Simulation summary

- PdPtSi2 (Cc): PET-OMat-S (machine-learned potential) average volume per atom 15.2 A^3/atom
- ordered Si0.5Ge0.25Sn0.25 (Pmma): PBE density of states N(E) averaged over approximately EF ± 0.2 eV 0.101 states/eV per atom
- AlAs3In3P (Pm), at 4.5 GPa: HSE06+D3(BJ) calculated E_gap 1.41 eV
- AgW (Cmme): PBE formation energy per atom 0.33 eV/atom
- ordered AlP0.5As0.5 (P-4m2): PBEsol ρ 3.065 g cm⁻³, average nearest-neighbor distance ⟨dNN⟩ 2.400 angstrom, a 3.942 angstrom, c lattice constant 5.574 angstrom, avg. NN distance at the Al site (4 neighbors) 2.414 angstrom
- F4HgNa2 (I4/mmm), at 2 GPa: PBE+D4 electron effective mass 0.64 m₀
- body-centered cubic Mo: LDA elastic stiffness c44 112.0 GPa [measured: C44 110 GPa (single crystal, 293 K, ultrasonic)]
- AlGa2Sb3 (Imm2), at 6 GPa: PBE0@PBE calculated minimum direct energy gap 2.216 eV
- Co3MnNb2 (P6_3/mmc): PBEsol density of states N(E) averaged over approximately EF ± 0.4 eV 1.299 states/eV per atom, spin polarization near the Fermi level 4.18 %, highest spin magnetic moment among all atomic sites 0.946 μB
- InPb5Y2 (I4/mmm): MACE-MPA-0 (machine-learned potential) lowest zone-centre optic mode frequency (negative when imaginary) 25.28 1/cm
- AsCaISr (Pmm2): rev-vdW-DF2 average volume per atom 44.5 A^3/atom
- ordered Hf0.5Ti0.5S2 (P-3m1), (0001) plane strained biaxially by +2%: LDA average volume per atom 19.6 A^3/atom